First-principles data

| formula | system | theory | remark | result |
|---|---|---|---|---|
| gas-phase dissociative electron attachment e⁻ + ZnMe(dmp) → Zn(dmp) + CH3⁻ | dmp: 3-dimethylaminopropyl | B2GP-PLYP-D3(BJ)//ωB97X-D3(BJ) | not checked against measurements | 0 K thermochemical threshold energy 3.16 eV |
| gaseous HNCO | name: isocyanic acid | r2SCAN-D4//ωB97X-D3(BJ) | - | adiabatic IP 11.42 eV |